- Pb2HgO2F2 in No. 12, (001) face: DD-RSH-CAM, as a correction to r2SCAN+rVV10 DD-RSH-CAM ionization potential 6.79 eV, depth of the DD-RSH-CAM conduction band minimum below the vacuum level 2.06 eV
- Ca2IrO5 in No. 62: r2SCAN+rVV10 volume 12 Å³/atom
- Fe6SnSi in No. 123: r²SCAN formation energy from the elements 0.0 eV/atom
- LiRh2Al in No. 225: r²SCAN shear modulus μ 78 GPa, modulus of elasticity 202 GPa
- Ga4TiO8 in No. 12: r²SCAN (remark: without LO-TO splitting) highest-frequency Γ mode without LO–TO splitting 801 1/cm
- BaCu2O2 in I41/amd: r2SCAN+rVV10 shear modulus μ 23 GPa, modulus of elasticity 64 GPa
- LiMo3O8 in C2/m: r²SCAN computed smallest valence-to-conduction band separation at the same k-point 0.98 eV
- Hf2O in Pnnm, (011) surface: r²SCAN work function φ 3.9 eV
- Ni5Zn2Si in No. 65, (110) face, no spin: r²SCAN surface energy σ 2.0 J/m²
- γ-Fe2WO6: r2SCAN+U magnetization M 0.0 μB per atom
- CaY16Zn7S32 in No. 215: r2SCANh magnetization M 0.0 μB per atom
- HfZr2N in No. 36, Co at an interstitial site: r²SCAN binding energy (BE) of one additional Co atom -0.92 eV, volume occupied by a single inserted Co atom 13.3 Å3, change in total cell magnetisation on addition of one cobalt atom 0.00 μ_B
- LiTmTe2 in No. 164, neutral missing Te atom, Te-rich: r2SCAN+rVV10 defect formation energy 4.4 eV
- Sc3MgRu2 in No. 123: r²SCAN bulk elastic modulus 86 GPa
- TiAu2 in No. 139: r²SCAN formation energy from the elements -0.5 eV/atom
- Sr2Mg(BO3)2 in No. 12: r²SCAN formation energy from the elements -3.1 eV/atom